First-principles data

Crystal; Space group; Method; Result
YSeF; Pmmn; r2SCAN+D4; "lowest optical phonon frequency at Γ 71 cm-1; wavenumber of the highest vibrational mode at the Brillouin zone center with TO–LO splitting 447 cm-1"
SiCH2Br2; Cc; HSE06; calculated min. direct gap 5.27 eV
Zr6TcSb2; P-62m; r2SCAN; atomic volume 21.8 Å³ per atom
MnGeTe2; I41/amd; r2SCAN+rVV10; "electron density-of-states effective mass 0.47 m₀; lightest principal electron mass 0.24 m₀; maximum directional electron effective mass 0.27 m₀; energy of the next band above the CBM at the same k-point, relative to the CBM 0.21 eV; hole density-of-states effective mass 0.50 m₀; smallest principal effective mass of holes 0.09 m₀"
CaNb2O6; P-31m; HSE06; calculated band gap Eg 5.27 eV
Nd8Ti8O19Se9; Pm; r2SCAN, of the electrons alone, at long wavelengths; "refractive index (RI) 2.680; birefringence Δn 0.240"
ZnScGaO4; R3m; a calculation of effective masses (r2SCAN on HSE06's structure, without spin-orbit coupling); "smallest principal effective mass of holes 1.68 m₀; energy separation to the next band at the valence band maximum 0.00 eV; minimum CB to CB+1 separation ΔE_min around the CBM 1.97 eV; minimum VB1–VB2 splitting over states near the VBM 0.00 eV"
K3GaP2; Ibam; r2SCAN; "D_calc 2.36 g cm⁻³; energy relative to the most stable decomposition products 18 meV per atom; cohesive energy (E_coh) 2.57 eV/atom"